Simulation summary

With r²SCAN, we obtain for a Se-for-F substitution (SeF) in SrCuSF (P4/nmm) (1-in-8 replacement) (remark: doubtful: the moment doesn't fit the electron count, so bands are partly filled on this k-mesh) a net magnetic moment of the simulation cell (spin only) of 0.897 μB and a max. atomic spin moment ms of 0.108 μB. Calculations on a two-dimensional (2D) nanosheet of AgBrCl (P2_1/m) (number of layers: 1) with LDA yield an E_vac − EF of 6.68 eV. With HSE06, we obtain for TaRuO4 (110) (I4_1md) (9.6 Å thick layer) an electron affinity of 6.15 eV. With PET-MAD-S 1.6 (machine-learned potential), we obtain for ZrMo3Hf2Ta2C4N4 (C2/m) (remark: doubtful: the cell and its end members may not have kept one structure) a mixing energy relative to Zr2HfTaC2N2 and Mo2HfTaC2N2 in the C2/m structure of 21.22 meV/atom. Calculations on a Mo-for-Ta substitution (MoTa) (site 1 of 2) in ordered Ta0.375Nb0.625N (P-6m2) (x_Mo = 11.1%) with HSE06 yield a near-Fermi-level density of states (DOS, window half-width ≈ 0.4 eV) of 0.106 states/eV per atom. With PBEsol, we obtain for VWAsP (Pmn2_1) a near-Fermi-level density of states (DOS, window half-width ≈ 0.2 eV) of 0.606 states/eV per atom, a GH of 110.8 GPa, an E_Hill of 278.6 GPa, a Poisson's ratio νH in the Hill approximation of 0.258, a longitudinal wave velocity of the polycrystalline aggregate of 5.904 km/s and a S-wave velocity of the polycrystalline material of 3.374 km/s. Calculations on the (001) surface of Au8ZnAl2 (P-1) (6.6 Å film) with r²SCAN yield an E_vac − EF of 4.73 eV. Calculations on a neutral Sb-on-As antisite defect (SbAs) in ordered ScAs0.25Sb0.75 (Cmmm) (vs. pure elements, 32 atoms/cell) with r²SCAN yield a formation energy of 0.82 eV. With r²SCAN, we obtain for a Na-for-Sr substitution (NaSr) in SrLa2Ag (P4mm) (1-in-8 replacement) a ΔE_sub of 0.46 eV. With BEEF-vdW, we obtain for a W-for-Cr substitution (WCr) in CrPd3Au2 (C2/m) (1-in-6 replacement) (remark: not the ground state; doubtful: it includes the strain energy of another functional's geometry) a ΔE_sub of 0.25 eV. With HSE12s, we obtain for a (100) slab of cesium calcium bromide (CsCaBr3) (Cmcm) (6.4 Å thick layer) a theoretical minimum direct band gap of 4.194 eV. With LDA, we obtain for Zr3N2 (11-20) (R3m) (8.0 Å thick layer) (remark: doubtful: it includes the strain energy of another functional's geometry) an E_surf of 2.48 J m-2. Calculations on ordered Cd0.8Zn0.2S (11-20) (R3m) (4.0 Å thick layer) with r²SCAN yield an electron affinity of 3.67 eV. Calculations on the (100) surface of Ag8Cu (C2/m) (8.7 Å film) with r²SCAN (remark: doubtful) yield a near-Fermi-level density of states (DOS, window half-width ≈ 0.2 eV) of 0.294 states/eV per atom. With BEEF-vdW, we obtain for ScIr2Co (C2/m) a net magnetic moment μ of 0.19 μ_B/atom. With r²SCAN, we obtain for Tl2HfCl4IBr (Cm) a S-wave velocity of the polycrystalline material of 0.868 km/s and a Debye temperature (elastic) of 92.03 K.